Task: estimate the DFT-PBEsol result for rhombohedral In3B2AsSb4 (space group No. 160).
Answer: formation energy 0.31 eV per atom

Q: What does hybrid DFT (HSE06) give for ScSbCr2O6 (space group R3) (remark: not the ground state)?
A: The formation energy is -2.28 eV per atom.

Q: What does hybrid DFT (HSE06) give for rhombohedral CsNbI6 (space group No. 166)?
A: The formation energy is -0.88 eV per atom.

Task: estimate the PET-OMat-S (machine-learned potential) result for NaAlNH (space group P63mc).
Answer: formation energy -0.71 eV per atom

Task: estimate the r2SCAN+D3(BJ) result for hexagonal Hf4C2AsTe (space group No. 187).
Answer: formation energy -1.08 eV per atom

Task: estimate the rSCAN result for MoPt (space group P4/nmm).
Answer: formation energy -0.22 eV per atom

Task: estimate the hybrid DFT (HSE06) result for trigonal Ti3TaGa2C2 (space group No. 156).
Answer: formation energy -0.87 eV per atom

Q: What does PET-MAD-S 1.6 (machine-learned potential) give for BaPb3S4 (space group Cmmm)?
A: The formation energy is -1.14 eV per atom.